| formula | space group | case | theory | remark | result |
|---|---|---|---|---|---|
| Sc8RuCu2 | P-1 | V(Sc) (q = 0) defect (next to 1 Cu and 1 Ru), supercell of 33 atoms | BEEF-vdW | doubtful: a label or description may not fit the structure that was computed | electronic density of states near the Fermi level (within about 0.4 eV) 0.980 states/eV per atom |
| Y3AlN4 | Pm-3m | - | RPA@r²SCAN | doubtful: the cell and its end members may not have kept one structure | ΔE_mix vs. Fm-3m YN and Fm-3m AlN 293.2 meV/atom |
| Sr3Ir4Sn4 | I-42m | V(Sr) (q = 0) defect, 33-atom cell, μ_i = μ_i(pure element) | r2SCAN | - | defect formation energy 2.47 eV |
| orthorhombic W2C | - | Cr(W) defect, 1 out of 16 | HISS | - | electronic density of states near the Fermi level (within about 0.4 eV) 0.379 states/eV per atom |
| Cu2NiO3(010) surface | Pmmn | 14.0 Å thin film | LDA | not the ground state; doubtful: it includes the strain energy of another functional's geometry | γ_surf 1.09 J m⁻² |
| SrMg2Rh2 | I4/mmm | Li(Mg) defect, 1 out of 10 | r2SCAN | - | unit cell dimension a 4.354 Å; unit-cell parameter c 11.00 Å; average distance from the impurity site to the 4 nearest atoms 2.653 Å; volume change per atom -0.624 % |
| Sr2CoO2Cl2 | I4/mmm | V(Cl) (q = 0) defect, supercell of 35 atoms | r2SCAN | doubtful: the run may have ended in a false, metastable or unconverged electronic or spin state | electronic density of states near the Fermi level (within about 0.4 eV) 0.229 states/eV per atom; spin polarization near E_F -72.37 %; total spin magnetic moment of the cell 12.9 μ_B; largest on-site spin moment 2.295 μ_B |
| KCrS2(10-10) surface | P-3m1 | 9.3 Å thin film | PBEsol | - | largest on-site spin moment 2.730 μ_B |
| YGa3 | R-3m | - | PET-OMAD-S (machine-learned potential) | - | volume 18.6 Å^3/atom |
| Cd3HgSe2Te2 | Pm | - | r2SCAN | - | unit cell dimension a 7.779 Å; unit-cell parameter b 4.502 Å; unit-cell parameter c 7.787 Å |
| CaY2Ru | - | (110) film, about 10 Å thick (on the ordered crystal's own axes), with Sr for the outermost Ca | rev-vdW-DF2 | - | electronic density of states near the Fermi level (within about 0.2 eV) 0.995 states/eV per atom |
| TlCoB2O6 | R-3 | Co(B) (q = 0) defect, 30-atom cell, μ_i = μ_i(pure element) | r2SCAN | - | defect formation energy 3.64 eV |
| CdMgZnO3 | Cmc21 | - | CAM-B3LYP | doubtful: it includes the strain energy of another functional's geometry | ΔE_mix vs. P21 CdZn2O3 and P21 CdMg2O3 0.249 meV/atom |
| MnCoPd6 | P4/mmm | neutral O interstitial, 32-atom cell, from the pure elements | r2SCAN | - | defect formation energy 0.12 eV |
| Zn3AsPO8 | P1 | - | PBEsol | - | Poisson's ratio ν_H in the Hill approximation 0.304; v_L (polycrystal) 5.280 km s⁻¹; transverse wave speed c_T in a polycrystalline solid 2.802 km s⁻¹; θ_D from elastic constants 411.2 K |
| WMn4Al | F-43m | Mo(Mn) defect, 1 out of 16 | PBEsol | - | electronic density of states near the Fermi level (within about 0.4 eV) 1.203 states/eV per atom; spin polarization near E_F 8.57 %; largest on-site spin moment 0.620 μ_B |